Computed values

We ran HSE06 ΔSCF on r²SCAN+rVV10 geometries on a C atom (in C8H19MoN2O; bonded to 3 H and C; one of 6 alike) of the adsorbed product of the step O-Mo(NtBu)2(NMe2)* + H2O → O-Mo(NtBu)2(OH)* + HNMe2 (earlier: Mo(NtBu)2(NMe2)2 binds at O-H and loses NMe2 as HNMe2) on α-cristobalite SiO2(101) with 4.9 single silanols per nm² (coverage 0.61 per nm²) (remark: not checked against measurements; the product may have lower forms) and found that its core-level C 1s binding-energy shift (relative to C bonded to 3 H and C in gaseous Mo(NtBu)2(NMe2)2) is 0.25 eV.